Computed values

[RPBE] KNi20N4 (P4/mmm) (remark: on (001)): RPBE potential of zero charge U_PZC = -1.94 V, Cdl (RPBE) = 8.9 μF/cm²
[RPBE] AgSc2Te4 (#166) (remark: on (0001)): RPBE potential of zero charge U_PZC = 0.89 V, Cdl (RPBE) = 13.0 μF/cm²
[RPBE] Sn2SbTe (#166) (remark: on (0001)): RPBE potential of zero charge U_PZC = 0.01 V, Cdl (RPBE) = 14.4 μF/cm²
[RPBE] CaYSi2Te6 (#146) (remark: on (0001)): RPBE potential of zero charge U_PZC = 1.04 V, Cdl (RPBE) = 13.3 μF/cm²